DFT results

formula; space group; case; method; remark; result
3C-silicon carbide; F-43m; Mo_Si center, 3C polytype, charge +1, spin 1/2, about D2d symmetry, nucleus: C with 3 Si at 1.89 to 1.91 Å and 1 Mo at 1.98 Å, 1.98 Å from the atom with the most spin, mean of 4 alike; r2SCAN on HSE06 geometries; -; net spin on the atom (in its Voronoi cell) 0.017 electrons
monoclinic HfO2; P21/c; La on Hf's site next to W on Hf's site, charge +2, spin 1/2, about C1 symmetry, nucleus: Hf with 7 O at 2.00 to 2.57 Å, 2.19 Å from the atom with the most spin; DD-PBE0 on HSE06 geometries; -; net spin on the atom (in its Voronoi cell) -0.014 electrons
HfZrO4; Pc; Sc on Hf's site next to W on Hf's site, polar orthorhombic phase, Hf and Zr in alternate (001) planes, charge 0, spin 1/2, about C1 symmetry, nucleus: W with 7 O at 1.94 to 2.23 Å, part of the defect and with the most spin; DD-PBE0 on HSE06 geometries; -; net spin on the atom (in its Voronoi cell) 0.744 electrons
cubic Y2O3; Ia-3; Ca on Y's site next to Si on Y's site, charge -1, spin 1/2, on the Y site with 6 O at a mean 2.28 Å and the Y site with 6 O at a mean 2.28 Å, about C1 symmetry, nucleus: Y with 6 O at 2.20 to 2.66 Å, with the most spin; DFT-HSE06; this charge is never the stable one; "net spin on the atom (in its Voronoi cell) 0.231 electrons; net s spin on the atom (in its PAW sphere) 0.017 electrons; net p spin on the atom (in its PAW sphere) 0.035 electrons; net d spin on the atom (in its PAW sphere) 0.101 electrons; net f spin on the atom (in its PAW sphere) 0.002 electrons"